Calculated properties

According to LAK on r2SCAN geometries, an O atom (bonded to 3 Ga; 3.06 Å from the defect) at an O vacancy (charge 0; the missing O was bonded to 2 In and 1 Zn; nearest metals Zn at 1.6 Å, In at 1.9 Å, In at 1.9 Å, Ga at 3.3 Å and Zn at 3.6 Å) in a-InGaZnO4 (cooling rate 3 K/ps) (remark: such values missed their lab check; a learned potential made the glass) has a ¹⁷O NMR quadrupolar coupling parameter C_Q of 4.57 MHz.